{"formula": "an O vacancy with added 2 F near the interface of amorphous HfO2 on amorphous SiO2 (model 2)", "case": "1.0 Å into the amorphous HfO2 from interface 1", "xc": "r2SCAN", "remark": "one site in one model; shallow levels aren't counted", "lowest-formation-energy charge state across the whole amorphous HfO2 band gap [e]": 0.00}